non-crystalline SiO2 with 4.1 surface OH groups per square nanometer, H2O adsorbed on a full inhibitor layer of trimethoxy(propyl)silane (bound by Si(nPr)(OMe)3 + H* → SiC5H13O2* + CH4O; 2.8 per nm²), 1.45 nm² surface unit cell
functional: optB88-vdW//r2SCAN+rVV10
remark: r2SCAN+rVV10 missed its lab check on layers' densities and losses; one patch of a glass that a learned potential made; the slab has a lower form
molecular E_ads, negative for exothermic adsorption: -0.44 eV